r2SCAN+rVV10 predicts that (SiO₂)₀.₇₁₄(B₂O₃)₀.₁₉(ZrO₂)₀.₀₉₅ glass (remark: a learned potential made the glass) has a Cahill–Pohl κ_min at 300 K of 0.88 W/mK, a glass-limit thermal conductivity from Cahill's formula for T ≫ Θ_D of 0.97 W/mK, a speed of sound (longitudinal) of 4.75 km/s and a shear wave velocity of 2.78 km/s.
r2SCAN+rVV10 predicts that (In₂O₃)₀.₄₈₁(WO₃)₀.₂₆₇(GeO₂)₀.₁₆₃(SiO₂)₀.₀₈₉ glass (remark: a learned potential made the glass) has a Cahill–Pohl κ_min at 300 K of 0.77 W/mK, a glass-limit thermal conductivity from Cahill's formula for T ≫ Θ_D of 0.83 W/mK, a speed of sound (longitudinal) of 4.29 km/s and a shear wave velocity of 2.14 km/s.
r2SCAN+rVV10 gives Sb₅₃Te₂₂Se₇S₁₈ glass (remark: a learned potential made the glass; its conductivities tend to be high) a Cahill–Pohl κ_min at 300 K of 0.27 W/mK, a glass-limit thermal conductivity from Cahill's formula for T ≫ Θ_D of 0.27 W/mK, a speed of sound (longitudinal) of 2.36 km/s and a shear wave velocity of 1.29 km/s.
r2SCAN+rVV10 predicts that Si₉₄N₆ glass (at.%, density 2.399 g/cm³) (remark: a learned potential made the glass) has a Cahill–Pohl κ_min at 300 K of 1.1 W/mK, a glass-limit thermal conductivity from Cahill's formula for T ≫ Θ_D of 1.3 W/mK, a speed of sound (longitudinal) of 7.84 km/s and a shear wave velocity of 4.48 km/s.
r2SCAN+rVV10 predicts that (Al₂O₃)₀.₃₆₁(BaO)₀.₂₉₉(HfO₂)₀.₁₇₇(SrO)₀.₁₆₃ glass (remark: a learned potential made the glass) has a Cahill–Pohl κ_min at 300 K of 0.81 W/mK, a glass-limit thermal conductivity from Cahill's formula for T ≫ Θ_D of 0.89 W/mK, a speed of sound (longitudinal) of 4.70 km/s and a shear wave velocity of 2.43 km/s.
r2SCAN+rVV10 predicts that (SiO₂)₀.₃₈(BaO)₀.₂₈(PbO)₀.₂₂(TeO₂)₀.₁₂ glass (remark: a learned potential made the glass) has a Cahill–Pohl κ_min at 300 K of 0.54 W/mK, a glass-limit thermal conductivity from Cahill's formula for T ≫ Θ_D of 0.56 W/mK, a speed of sound (longitudinal) of 3.28 km/s and a shear wave velocity of 1.73 km/s.
r2SCAN+rVV10 predicts that B₃₇N₃₂H₃₁ glass (at.%, density 2.405 g/cm³) (remark: a learned potential made the glass; the glass is under strong stress) has a Cahill–Pohl κ_min at 300 K of 2.0 W/mK, a glass-limit thermal conductivity from Cahill's formula for T ≫ Θ_D of 4.3 W/mK, a speed of sound (longitudinal) of 11.9 km/s and a shear wave velocity of 6.85 km/s.
r2SCAN+rVV10 gives amorphous C95H5 at 3.186 g/cm³ (remark: a learned potential made the glass; the glass is under strong stress) a Cahill–Pohl κ_min at 300 K of 1.8 W/mK, a glass-limit thermal conductivity from Cahill's formula for T ≫ Θ_D of 6.2 W/mK, a speed of sound (longitudinal) of 16.1 km/s and a shear wave velocity of 10.3 km/s.
r2SCAN+rVV10 predicts that amorphous Si81La19 oxide (remark: a learned potential made the glass) has a Cahill–Pohl κ_min at 300 K of 0.91 W/mK, a glass-limit thermal conductivity from Cahill's formula for T ≫ Θ_D of 1.0 W/mK, a speed of sound (longitudinal) of 4.97 km/s and a shear wave velocity of 2.91 km/s.
r2SCAN+rVV10 predicts that (SiO₂)₀.₈₅₇(K₂O)₀.₁₄₃ glass (remark: a learned potential made the glass; the cells have voids) has a Cahill–Pohl κ_min at 300 K of 0.80 W/mK, a glass-limit thermal conductivity from Cahill's formula for T ≫ Θ_D of 0.87 W/mK, a speed of sound (longitudinal) of 4.66 km/s and a shear wave velocity of 2.69 km/s.
r2SCAN+rVV10 gives (Al₂O₃)₀.₃₈₅(SiO₂)₀.₅₁₉(Ta₂O₅)₀.₀₉₆ glass (remark: a learned potential made the glass) a Cahill–Pohl κ_min at 300 K of 1.1 W/mK, a glass-limit thermal conductivity from Cahill's formula for T ≫ Θ_D of 1.2 W/mK, a speed of sound (longitudinal) of 5.66 km/s and a shear wave velocity of 3.22 km/s.
r2SCAN+rVV10 predicts that (ZnO)₀.₇₉₅(Al₂O₃)₀.₂₀₅ glass (remark: a learned potential made the glass) has a Cahill–Pohl κ_min at 300 K of 1.1 W/mK, a glass-limit thermal conductivity from Cahill's formula for T ≫ Θ_D of 1.2 W/mK, a speed of sound (longitudinal) of 5.67 km/s and a shear wave velocity of 2.91 km/s.
r2SCAN+rVV10 gives Si₀.₆₉Al₀.₃₁O₀.₄₈₇N₀.₉₀₅ glass (remark: a learned potential made the glass) a Cahill–Pohl κ_min at 300 K of 1.5 W/mK, a glass-limit thermal conductivity from Cahill's formula for T ≫ Θ_D of 2.1 W/mK, a speed of sound (longitudinal) of 8.89 km/s and a shear wave velocity of 5.12 km/s.
r2SCAN+rVV10 predicts that amorphous Sb49Ge19Te32 (remark: a learned potential made the glass; its conductivities tend to be high) has a Cahill–Pohl κ_min at 300 K of 0.30 W/mK, a glass-limit thermal conductivity from Cahill's formula for T ≫ Θ_D of 0.30 W/mK, a speed of sound (longitudinal) of 2.56 km/s and a shear wave velocity of 1.45 km/s.
r2SCAN+rVV10 predicts that Hf₀.₅₆Al₀.₃₅Si₀.₀₉O₁.₁₁₁N₀.₄₇₆ glass (remark: a learned potential made the glass) has a Cahill–Pohl κ_min at 300 K of 1.1 W/mK, a glass-limit thermal conductivity from Cahill's formula for T ≫ Θ_D of 1.2 W/mK, a speed of sound (longitudinal) of 5.52 km/s and a shear wave velocity of 2.92 km/s.
r2SCAN+rVV10 gives amorphous Si87Mg13 oxynitride with 66% N (remark: a learned potential made the glass) a Cahill–Pohl κ_min at 300 K of 1.5 W/mK, a glass-limit thermal conductivity from Cahill's formula for T ≫ Θ_D of 2.1 W/mK, a speed of sound (longitudinal) of 8.81 km/s and a shear wave velocity of 5.05 km/s.
r2SCAN+rVV10 predicts that Sn₆Se₉₄ glass (remark: a learned potential made the glass; its conductivities tend to be high) has a Cahill–Pohl κ_min at 300 K of 0.22 W/mK, a glass-limit thermal conductivity from Cahill's formula for T ≫ Θ_D of 0.23 W/mK, a speed of sound (longitudinal) of 1.96 km/s and a shear wave velocity of 1.03 km/s.
r2SCAN+rVV10 gives (TiO₂)₀.₅₈₈(Ta₂O₅)₀.₁₇₆(ZrO₂)₀.₂₃₅ glass (remark: a learned potential made the glass) a Cahill–Pohl κ_min at 300 K of 0.98 W/mK, a glass-limit thermal conductivity from Cahill's formula for T ≫ Θ_D of 1.1 W/mK, a speed of sound (longitudinal) of 5.22 km/s and a shear wave velocity of 2.69 km/s.
r2SCAN+rVV10 gives amorphous B70N30 at 3.190 g/cm³ (remark: a learned potential made the glass; the glass is under strong stress) a Cahill–Pohl κ_min at 300 K of 1.9 W/mK, a glass-limit thermal conductivity from Cahill's formula for T ≫ Θ_D of 5.5 W/mK, a speed of sound (longitudinal) of 14.9 km/s and a shear wave velocity of 9.06 km/s.
r2SCAN+rVV10 predicts that amorphous Hf60Ta29Al11 oxide (remark: a learned potential made the glass) has a Cahill–Pohl κ_min at 300 K of 0.90 W/mK, a glass-limit thermal conductivity from Cahill's formula for T ≫ Θ_D of 0.99 W/mK, a speed of sound (longitudinal) of 4.66 km/s and a shear wave velocity of 2.48 km/s.
r2SCAN+rVV10 predicts that Ge₃₆Te₆₄ glass (remark: a learned potential made the glass; its conductivities tend to be high) has a Cahill–Pohl κ_min at 300 K of 0.26 W/mK, a glass-limit thermal conductivity from Cahill's formula for T ≫ Θ_D of 0.27 W/mK, a speed of sound (longitudinal) of 2.36 km/s and a shear wave velocity of 1.30 km/s.
r2SCAN+rVV10 gives Si₆₂N₇O₇H₂₄ glass (density 2.322 g/cm³) (remark: a learned potential made the glass) a Cahill–Pohl κ_min at 300 K of 1.2 W/mK, a glass-limit thermal conductivity from Cahill's formula for T ≫ Θ_D of 1.5 W/mK, a speed of sound (longitudinal) of 7.26 km/s and a shear wave velocity of 4.09 km/s.
r2SCAN+rVV10 predicts that (In₂O₃)₀.₆(Al₂O₃)₀.₄ glass (remark: a learned potential made the glass) has a Cahill–Pohl κ_min at 300 K of 1.0 W/mK, a glass-limit thermal conductivity from Cahill's formula for T ≫ Θ_D of 1.2 W/mK, a speed of sound (longitudinal) of 5.46 km/s and a shear wave velocity of 2.84 km/s.
r2SCAN+rVV10 predicts that (SnO₂)₀.₅₃₂(In₂O₃)₀.₁₅₆(ZrO₂)₀.₃₁₂ glass (remark: a learned potential made the glass) has a Cahill–Pohl κ_min at 300 K of 0.98 W/mK, a glass-limit thermal conductivity from Cahill's formula for T ≫ Θ_D of 1.1 W/mK, a speed of sound (longitudinal) of 5.44 km/s and a shear wave velocity of 2.78 km/s.